First-principles data

Formula	Symmetry	Functional	Result
SrMg₂IrGa	#123	DFT-r2SCAN	average Bader volume per Sr atom 23.0 Å3; average Bader volume per Mg atom 10.0 Å3; average Bader volume per Ir atom 52.5 Å3; average Bader volume per Ga atom 25.8 Å3
K2NaGeF8	P-1	DFT-r2SCAN	VBM offset between the two spin channels 0.07 eV; energy of the other spin channel's band edge above the conduction band minimum 4.71 eV